Simulation summary

r2SCAN predicts that ScRu3Al2 (Cmmm) has a theoretical band gap of 0.00 eV.